Task: estimate the r2SCAN+U result for Bi1 Cu1 O2 (C2/c, #15).
Answer: net magnetic moment μ 0.00 μB per atom

Task: estimate the GGA-PBEsol result for Si4 Ti1 W1 (P4/mmm, #123).
Answer: net magnetic moment μ 0.00 μB per atom

Task: estimate the r2SCAN+rVV10 result for ZnO (P42/mnm).
Answer: net magnetic moment μ 0.00 μB per atom
Measurements on ZnO (P63mc) find a saturation moment per atom of 0.0045 μB (298 K, defect-induced, 480 nm sputtered oxygen-tuned film; thicker films diamagnetic, SQUID magnetometry).

Q: What does r2SCAN+rVV10 give for Br3 Cl3 Na2 Sn2 (R3, #146)?
A: The net magnetic moment μ is 0.00 μB per atom.

Q: What does r²SCAN give for zeta-phase Ta4C3?
A: The net magnetic moment μ is 0.00 μB per atom.

Q: What does r2SCAN+rVV10 give for O4 S1 Si1 (Pna2_1, #33)?
A: The net magnetic moment μ is 0.00 μB per atom.

Task: estimate the r²SCAN result for Be1 N2 W1 (R3m, #160).
Answer: net magnetic moment μ 0.00 μB per atom

Task: estimate the r²SCAN result for In2 Li1 Rh1 (Fm-3m, #225).
Answer: net magnetic moment μ 0.00 μB per atom